First-principles data

compound	space group	method	remark	result	experimental value
NpRh2Si2	I4/mmm	DFT (PBE)	-	max. atomic moment 3.54 μB; saturation magnetization 0.00 T; spin polarization ratio at the Fermi energy (absolute value) 0.0 %; energy gain of the FM state over the most stable alternative spin configuration -11 meV per magnetic atom	-
manganese vanadium nitride Mn5VN4	Cmmm	DFT (r2SCAN)	-	max. atomic moment 3.34 μB; saturation magnetization 0.19 T; spin polarization ratio at the Fermi energy (absolute value) 30 %	-
ErCrO3	Pnma	r2SCAN+U	4f moments left out	max. atomic moment 2.37 μB; saturation magnetization 0.00 T; energy gain of the FM state over the most stable alternative spin configuration -22 meV per magnetic atom	ordered moment = 5.2 μB (orthorhombic perovskite, for Er, neutron diffraction)
manganese rhodium oxide MnRhO4	Cmmm	DFT (r2SCAN)	-	max. atomic moment 2.44 μB; saturation magnetization 0.42 T; spin polarization ratio at the Fermi energy (absolute value) 67 %; energy gain of the FM state over the most stable alternative spin configuration 11.9 meV per magnetic atom	-